Computed values

titanium diffusion along the (10-12)[1-210] symmetric tilt grain boundary in hexagonal close-packed ruthenium by r²SCAN (remark: this method missed its lab check) => segregation energy from its most stable site in bulk Ru (negative if bound) -0.38 eV